Simulation summary

formula	case	theory	remark	shortest Co-Rh distance from the solute [Å]	shortest Co-Al distance from the solute [Å]	Bader charge of the Co solute [e]	Hirshfeld magnetic moment of the Co solute [μB]	Voronoi volume of the Co solute [Å³]
substitutional Co on Al sites at the RhAl(110)/O-terminated α-quartz SiO2(0001) coincidence interface	ground-state solute site, one solute per 1.25 nm² of interface, lattice-matched at 10:6 surface cells with a 0° twist, SiO2 strained by 0.9% and -1.1%	DFT (r2SCAN)	an idealized interface, with no sites tried inside the SiO2; the partner has distorted	2.47	2.90	0.45	2.17	13.1